DFT results

SiC(110) (F-43m) with a NaF(100) (Fm-3m) overlayer | r2SCAN+rVV10 with HSE06 band edges | valence offset (film less substrate): -3.88 eV | conduction offset (film less substrate): 2.74 eV
B2O3(01-11) (P3_121) with a RbCaF3(110) (Pm-3m) overlayer, fit 3 | r2SCAN+rVV10 with HSE06 band edges | valence offset (film less substrate): -1.77 eV | conduction offset (film less substrate): -1.57 eV
BN(0001) (P6_3/mmc) with a ScVO4(101) (I4_1/amd) overlayer | r2SCAN+rVV10 with HSE06 band edges | valence offset (film less substrate): -0.559 eV | conduction offset (film less substrate): -1.94 eV
I41/amd HfSiO4(110) on Fm-3m BaS(100) | r2SCAN+rVV10 with HSE06 band edges | valence offset (film less substrate): -4.11 eV | conduction offset (film less substrate): 0.119 eV
InNbO4(11-1) (P2/c) with a LuTaO4(11-1) (P2/c) overlayer | r2SCAN+rVV10 with HSE06 band edges | valence offset (film less substrate): 0.126 eV | conduction offset (film less substrate): 0.965 eV
Sc2Se3(001) (Fddd) with a ZnS(110) (F-43m) overlayer | r2SCAN+rVV10 with HSE06 band edges | valence offset (film less substrate): -0.930 eV | conduction offset (film less substrate): 1.22 eV
BN(100) (F-43m) with a BaO(100) (Fm-3m) overlayer | r2SCAN+rVV10 with HSE06 band edges | valence offset (film less substrate): -1.29 eV | conduction offset (film less substrate): -3.86 eV
SnSe(100) (Pnma) with a Li2Te(111) (Fm-3m) overlayer | r2SCAN+rVV10 with HSE06 band edges | valence offset (film less substrate): -0.330 eV | conduction offset (film less substrate): 1.61 eV
BaO(100) (Fm-3m) with a ZnSe(110) (F-43m) overlayer, fit 2 | r2SCAN+rVV10 with HSE06 band edges | valence offset (film less substrate): 0.670 eV | conduction offset (film less substrate): -0.215 eV
GeO2(10-10) (P3_121) with a TiO2(101) (I4_1/amd) overlayer | r2SCAN+rVV10 with HSE06 band edges | valence offset (film less substrate): 0.817 eV | conduction offset (film less substrate): -1.02 eV
ScAlN2(010) (Pmc2_1) [wurtzite (10-10)] with a SrO(100) (Fm-3m) overlayer | r2SCAN+rVV10 with HSE06 band edges | valence offset (film less substrate): -2.09 eV | conduction offset (film less substrate): -1.52 eV
TiO2(112) (I4_1/amd) with a RbBr(100) (Fm-3m) overlayer | r2SCAN+rVV10 with HSE06 band edges | valence offset (film less substrate): 1.23 eV | conduction offset (film less substrate): 3.00 eV
F-43m AlAs(110) on Fm-3m Ba2MgWO6(110) | r2SCAN+rVV10 with HSE06 band edges | valence offset (film less substrate): 2.89 eV | conduction offset (film less substrate): 0.578 eV
Sr2NBr(10-14) (R-3m) with a BN(0001) (P6_3/mmc) overlayer | r2SCAN+rVV10 with HSE06 band edges | valence offset (film less substrate): -3.50 eV | conduction offset (film less substrate): -0.857 eV
MoS2(0001) (R3m) with a MoO3(100) (Pnma) overlayer | r2SCAN+rVV10 with HSE06 band edges | valence offset (film less substrate): -2.35 eV | conduction offset (film less substrate): -0.562 eV
P63/mmc MoTe2(0001) on R-3m B6O(0001) | r2SCAN+rVV10 with HSE06 band edges | valence offset (film less substrate): 1.90 eV | conduction offset (film less substrate): 0.309 eV